* Ti2MoAlC2 (P63mc), neutral Ti-on-Al antisite, 48-atom cell: DFT-HSE06 DOS within ~0.4 eV of EF 0.293 states/eV per atom
* Ti2CuAl3 (P3m1), neutral Al-on-Ti antisite (next to 3 Al, 3 Cu and 6 Ti), 24-atom cell: OFR2 DOS within ~0.4 eV of EF 0.689 states/eV per atom
* LaYSc₂Pt₄ (P4/mmm, no. 123): DFT-PBEsol DOS within ~0.4 eV of EF 0.679 states/eV per atom
* Ti₃Ta₄VC₄ (P3m1, no. 156), Nb at the Ti position (Nb_Ti) (site 1 of 3), 1/12 substitution: DFT-PBEsol DOS within ~0.4 eV of EF 0.647 states/eV per atom